First-principles data

According to HSE06 (relaxed in HSE06), a two-H O-vacancy complex in a-InGaZnO4 cooled at 3×10¹² K s⁻¹ (remark: a learned potential made the glass; not checked against measurements) has a site-to-site standard deviation of the H incorporation energy into the vacancy from H2 gas, per H, q = 0 (empty) and q = 0 (filled), E_F at the CBM of 0.24 eV and a site-to-site standard deviation of the H incorporation energy into the vacancy from H2 gas, per H, q = +2 (empty) and q = 0 (filled), E_F at the CBM of 0.41 eV.
According to DD-PBE0, an O vacancy binding two H atoms in amorphous In-Zn-O (In:Zn = 2:1) (remark: a learned potential made the glass; not checked against measurements) has a site-to-site standard deviation of the H incorporation energy into the vacancy from H2 gas, per H, q = 0 (empty) and q = 0 (filled), E_F at the CBM of 0.18 eV and a site-to-site standard deviation of the H incorporation energy into the vacancy from H2 gas, per H, q = +2 (empty) and q = 0 (filled), E_F at the CBM of 0.54 eV.
At the DD-PBE0 level, V_OH defect (one H inside an O vacancy) in a-In-Ga-Zn-O with In:Ga:Zn = 4:1:1 (remark: a learned potential made the glass; not checked against measurements) shows a site-to-site standard deviation of the H incorporation energy into the vacancy from H2 gas, per H, q = 0 (empty) and q = +1 (filled), E_F at the CBM of 0.21 eV and a site-to-site standard deviation of the H incorporation energy into the vacancy from H2 gas, per H, q = +2 (empty) and q = +1 (filled), E_F at the CBM of 0.47 eV.
According to HISS, an O vacancy holding one H in amorphous In-Ga-Zn oxide (In:Ga:Zn = 4:2:3) (remark: a learned potential made the glass; not checked against measurements) has a site-to-site standard deviation of the H incorporation energy into the vacancy from H2 gas, per H, q = 0 (empty) and q = +1 (filled), E_F at the CBM of 0.37 eV and a site-to-site standard deviation of the H incorporation energy into the vacancy from H2 gas, per H, q = +2 (empty) and q = +1 (filled), E_F at the CBM of 0.36 eV.